Simulation summary

SiICH2CHCH2* → SiCH2CHCH2* + I* on the Ni/Si-terminated NiSi(010) surface (lattice parameters b < a < c)
functional: r2SCAN+rVV10//rev-vdW-DF2
remark: not checked against measurements
ΔE of reaction with adsorbates at infinite separation: -0.07 eV

AlAs (No. 216), constant hydrostatic P = −2 GPa, (111)[11-2] shear, other σij relaxed, stress and strain referenced to the state under P alone
functional: r2SCAN
strain enthalpy ΔH at shear strain γ = 42%: 301.2 meV/atom
strain enthalpy ΔH at shear strain γ = 45.5%: 339.8 meV/atom
strain enthalpy ΔH at shear strain γ = 49%: 377.4 meV/atom
strain enthalpy ΔH at shear strain γ = 52.5%: 412.3 meV/atom

InP (No. 216), ordered substitutional alloy with Sb occupying 1/8 of the P sites, charge-neutral In8P7Sb cell with F-43m symmetry, sheared on the (111) plane in the [11-2] direction, remaining stresses relaxed to zero
functional: r2SCAN
volume strain εV under 35% applied shear strain: -5.0 %

4H-SiC (No. 186), magnesium–carbon defect pair (Mg_Si–C_i), Si(k) site, total magnetization 0 μ_B (q = 0) and 1 μ_B (q = -1)
functional: HSE06 + one-dimensional multiphonon theory
remark: other routes probably dominate; such values missed their lab check badly, and real capture can be far faster
σp(T = 300 K) for direct multiphonon capture of a hole at a defect of charge -1: 6.1e-21 cm²
σp(T = 150 K) for direct multiphonon capture of a hole at a defect of charge -1: 8.6e-21 cm²
σp(T = 450 K) for direct multiphonon capture of a hole at a defect of charge -1: 7.7e-21 cm²
hole trapping coefficient at 300 K via direct multiphonon emission, trap charge state -1 prior to capture: 5.5e-14 cm³/s
Ea of the hole-capture cross-section σp(T) around 300 K (initial charge state q = -1): 0.00 eV

acid dissociation [Al(C10H13N2O8)(H2O)] ⇌ [Al(C10H12N2O8)]⁻ + H2O + H⁺ in aqueous solution, ligand, in any protonation state: ethylenediaminetetraacetate
functional: PBE0-D3(BJ)/SMD//B3LYP-D4 with no outer waters and a literature proton hydration energy
remark: the same calculation in ωB97M-V/SMD missed its lab check; the method's mean absolute error on like measurements is 4.1 log units
pKa (25 °C): -2.1

reactant complex of the gas-phase abstraction Ir(Me-amd)(CO)2 + O → Ir(CH3NC(CH3)NCH2)(CO)2 + OH, triplet; Me-amd: N,N'-dimethylacetamidinate
functional: ωB97X-D3(BJ)
d(C–H) for the bond broken by the reaction: 1.10 Å
Mayer bond order of the C–H bond broken in the reaction: 0.95
d(O–H) for the bond formed by the reaction: 3.11 Å
Mayer bond index of the O-H bond that the reaction creates: 0.00

amorphous In-Ga oxide (In:Ga = 2:1), Ga atom (neighbours O at 1.88, 1.94, 1.98 and 2.04 Å; H at 1.67 Å; nearest metal In at 3.17 Å; 1.67 Å from the defect) at an O vacancy holding one H (charge -1; as H on metal; the missing O was bonded to 3 In and 1 Ga; nearest metals In at 1.9 Å, Ga at 2.1 Å, In at 2.1 Å, In at 2.6 Å and In at 3.3 Å)
functional: r2SCAN
remark: such values missed their lab check; a learned potential made the glass; the structure isn't a minimum in HSE06; it may ionize in a larger cell; metals trap two of the electrons, and in HSE06 such forms are almost never as stable as charge +1; the sign means little, as η is near 1
NQCC C_Q for Ga-71: 22.2 MHz
asymmetry ηQ of the quadrupole coupling tensor: 0.89

gas-phase dissociation SbCl2(OtBu) → SbCl2 + OtBu
functional: B2GP-PLYP-D3(BJ)//ωB97X-D3(BJ)
remark: not checked against measurements
0 K bond dissociation energy: 3.21 eV